DFT results

[r2SCAN] Hf2N8Si3Zr (space group P1) (remark: doubtful: it includes the strain energy of another functional's geometry): energy relative to the composition-weighted average of Hf3Si3N8 and Zr3Si3N8 in their R3 forms = 0.334 meV atom⁻¹